Simulation summary

| formula | symmetry | case | method | remark | result |
|---|---|---|---|---|---|
| strontium metavanadate | C2/m, No. 12 | Y atom occupying a Sr lattice site ($\mathrm{Y_{Sr}}$), 1/6 substitution | HSE | doubtful: it includes the strain energy of another functional's geometry | substitution energy E$_{sub}$ -0.95 eV |
| B6AlInSb6As2 | Fmm2 | - | r²SCAN | - | DOS within ~0.4 eV of E$_{F}$ 0.087 states/eV per atom; alloy formation enthalpy from the Pmm2 parent compounds B$_{3}$AlSb$_{3}$As and B$_{3}$InSb$_{3}$As 3.323 meV per atom |
| Zr2Ti2CrN5 | I4/mmm | neutral Cr vacancy, 50-atom cell | r²SCAN | - | mean radial displacement of the defect's first coordination shell (positive outward) 0.176 Å; displacement d$_{max}$ of the most displaced host atom 0.193 Å |
| AuHf | P4/nmm, No. 129 | neutral H at an interstitial site ($\mathrm{H_{i}}$), 32-site supercell | GGA-PBEsol | - | DOS within ~0.4 eV of E$_{F}$ 0.464 states/eV per atom |
| CsSrSbBr6 | P312 | - | vdW-DF2 | doubtful: it includes the strain energy of another functional's geometry | ΔH$_{f}$ -1.67 eV per atom |
| IrPTe | Pca2$_{1}$, No. 29 | - | LDA | - | reciprocal of the direction-averaged inverse hole effective mass 0.432 m0 |
| SnGe2SiO8 | P2/m | - | GGA-PBEsol | - | static dielectric constant κ 13.5 |
| calcium manganese pyrophosphate | P-1, No. 2 | F atom occupying an O lattice site (FO) (site 7 of 7), 1/28 substitution | HSE | - | computed largest energy gap near the Fermi level 3.076 eV; computed E$_{LUMO}$ − E$_{HOMO}$ 1.497 eV; net magnetic moment of the simulation cell (spin only) 19 Bohr magnetons; maximum local spin moment 4.492 Bohr magnetons |
| LiFeO3 | Pnna | (100) surface, 7.1 Å film | r²SCAN | not the ground state | maximum local spin moment 2.177 Bohr magnetons |
| CdZn$_{4}$S$_{3}$Se$_{2}$ | I-4m2, No. 119 | - | vdW-DF2 | doubtful: it includes the strain energy of another functional's geometry | ΔH$_{f}$ -0.78 eV per atom |
| Ba4As | R-3m | La substituting for Ba (12-fold site), 1 in 28 | GGA-PBEsol | - | substitution energy E$_{sub}$ 1.20 eV |
| Ta3Nb2Se4 | Cm | - | r²SCAN | - | mean atomic volume 18.7 A^3/atom |
| La2BiSbO8 | C2 | - | SevenNet-0+D3(BJ) (machine-learned potential) | - | VRH shear modulus G 50.60 GPa; aggregate Young's modulus Y (VRH) 132.8 GPa; highest zone-center phonon frequency of the computed cell 632.3 cm-1; alloy formation enthalpy from the C2/c parent compounds LaBiO$_{4}$ and LaSbO$_{4}$ 13.21 meV per atom; ν$_{H}$ 0.313; polycrystalline P-wave velocity 5.139 km/s |
| TiMnO$_{4}$ (001) surface | P2/c, No. 13 | 9.7 Å thick film | LDA | not the ground state | total magnetic moment per atom 0.50 μB per atom |
| Y$_{2}$PdGe (010) surface | Amm2, No. 38 | 11.6 Å thick film | r2SCAN+SOC | - | DOS within ~0.2 eV of E$_{F}$ 0.645 states/eV per atom |
| KCu$_{4}$S$_{3}$ | P4/mmm, No. 123 | Ba atom occupying a K lattice site (BaK), 1/4 substitution | BLYP | doubtful: it includes the strain energy of another functional's geometry | substitution energy E$_{sub}$ -1.84 eV |
| 6H-ZnS | P63mc | neutral Zn vacancy (site 2 of 3), 36-atom cell | GGA-PBEsol | doubtful | net magnetic moment of the simulation cell (spin only) 0.127 Bohr magnetons; maximum local spin moment 0.022 Bohr magnetons |
| Co4Pt5Zn | P4/mmm | (110) surface, 5.7 Å film | r2SCAN+rVV10 | - | work function 5.11 eV |
| MoSi2-type Au2Al | I4/mmm | (100) surface, 6.7 Å film | GGA-PBEsol | - | DOS within ~0.2 eV of E$_{F}$ 0.400 states/eV per atom |
| Ta$_{2}$VRh$_{3}$Ni$_{6}$ | C2/m, No. 12 | - | PET-OMat-S (machine-learned potential) | - | mean atomic volume 12.8 A^3/atom |
| CaMg$_{5}$Cu$_{2}$ (010) surface | Immm, No. 71 | 12.3 Å thick film | r²SCAN | - | mean distance to the closest neighbouring atom 2.733 Å; separation of the film's two opposite outermost atomic planes 11.22 Å; minimum interatomic distance 2.629 Å |
| Y4AlS3 | Cmmm | Ga substituting for Al, 1 in 4 | PET-OMat-S (machine-learned potential) | - | substitution energy E$_{sub}$ -0.91 eV |
| ScCoCuIn | F-43m, No. 216 | neutral In on the Cu site (InCu), 32-site supercell | GGA-PBEsol | - | mean radial displacement of the defect's first coordination shell (positive outward) 0.112 Å; displacement d$_{max}$ of the most displaced host atom 0.118 Å |
| YSc$_{5}$S$_{6}$ (010) surface | C2/m, No. 12 | 11.0 Å thick film | BEEF-vdW | - | work function 3.27 eV |
| NbRh | Pmma | Ni substituting for Rh (site 2 of 2), 1 in 12 | GGA-PBEsol | - | substitution energy E$_{sub}$ 0.57 eV |
| FeRhPd (100) surface | P4/nmm, No. 129 | 4.0 Å thick film | GGA-PBEsol | - | work function 4.52 eV |
| BaMnAs2O8 | C2/m | (100) surface, 4.0 Å film | GGA-PBEsol | not the ground state | maximum local spin moment 0.951 Bohr magnetons |
| ordered Hg$_{0.2}$Zn$_{0.8}$Te | Cm, No. 8 | - | GGA-PBEsol | - | unit-cell parameter a 7.518 Å; b lattice parameter 4.342 Å; lattice parameter c 17.95 Å |
| RbCaBrI2 | P21/m | (010) surface, 4.6 Å film | GGA-PBEsol | - | electron affinity χ 2.43 eV |
| Al6PAs3Sb2 | P3m1 | neutral Sb vacancy (site 1 of 2), 48-atom cell, from the pure elements | GGA-PBEsol | doubtful | formation energy E$_{f}$ 2.68 eV |
| PtAg3 | R-3m | (11-20) surface, 4.2 Å film | HSE | - | DOS within ~0.2 eV of E$_{F}$ 0.535 states/eV per atom |
| AuPS$_{2}$ | - | neutral P vacancy (VP) in a sheet, 32-site supercell | LDA | doubtful | IP 5.62 eV |